Calculated properties

PBE+D3(BJ) gives P substituting for Te (next to 2 Bi and 1 Sb) in BiSbSeTe2 (Pm) (12.5% P) a calculated gap between filled and empty levels of 0.000 eV.
PBEsol gives Se substituting for Bi in Al2SbBi (P-4m2) (25% Se) a calculated gap between filled and empty levels of 0.000 eV.